Calculated properties

* diamond cubic Si in Fd-3m, In on Si's site next to Sn on Si's site, charge 0, spin 1/2, about C3v symmetry, nucleus: Si with 4 Si at 2.35 to 2.36 Å, 3.76 Å from the atom with the most spin, mean of 3 alike: DD-PBE0 on HSE06 geometries Voronoi atomic spin population ρ 0.029 electrons